Simulation summary

GaAlSbAs (R3m, no. 160), (11-20) facet, 4.2 Å thick film
functional: LDA
ionization potential: 5.26 eV

scandium bismuth oxide (ScBiO3) (R3c, no. 161)
functional: PBE
lattice constant a: 5.783 Å
lattice constant c: 14.62 Å